r²SCAN+rVV10 run on ordered Hg0.5Cd0.5Se (space group #115) finished: ρ_calc = 6.81 g/cm3, decomposition energy (negative if stable) = 17 meV atom⁻¹, energy of cohesion = 2.34 eV per atom